DFT results

[PBEsol] Pb3CdSe4 (space group R-3m): electron effective mass = 0.12 mₑ